Computed values

r2SCAN meta-GGA predicts that Ba3ZrTiSnO9 in Amm2, No. 38 (remark: doubtful: it includes the strain energy of another functional's geometry) has an alloy formation enthalpy from the Cmmm parent compounds Ba3Ti2SnO9 and Ba3Zr2SnO9 of 2.899 meV per atom.